compound & system & method & remark & result \\
\hline
low-density amorphous InGaZnO$_4$ (5.24 g/cm³) & O atom (neighbours Zn at 2.00 Å (which has 4 O), Zn at 2.02 Å (4 O), Zn at 2.08 Å (4 O), In at 2.15 Å (5 O); 2.62 Å from the defect) at interstitial H (charge -1; as H on metal; nearest metals Zn at 1.8 Å, In at 1.9 Å, Zn at 2.7 Å, Ga at 2.7 Å and In at 2.8 Å) & HSE06 on r²SCAN geometries & such values missed their lab check; a learned potential made the glass; usually not the lowest form at this charge; includes a lasting rearrangement of the glass & ¹⁷O NMR quadrupolar coupling parameter C_Q -1.40 MHz; asymmetry parameter η of the electric field gradient tensor 0.44 \\
SiOCH model surface of methylated a-SiO$_2$ (2.8 Si-CH$_3$/nm², 1.4 OH/nm²) & bis(acetylacetonato)dicarbonylruthenium adsorbed on a full inhibitor layer of (dimethylamino)trimethylsilane (bound by SiMe3(NMe2) + H* → SiC3H9* + C2H7N; 0.7 per nm²), 1.45 nm² slab cell, gas phase at 10 Pa & transition-state theory on r²SCAN+rVV10 & not checked against measurements; one patch of a glass that a learned potential made; the slab may have a lower form; with estimated vibrations & log10 of the fractional coverage of physisorbed or chemisorbed intact molecules in equilibrium with the gas at 250 °C, not counting reactions -6.5 \\